First-principles data

[r²SCAN+rVV10] TlCs2Sb (space group No. 11): hole mass (at 12° from [10−1]) = 1.0 m_e, hole mass (along b) = 1.3 m_e, hole mass (at 9° from [101]) = 1.9 m_e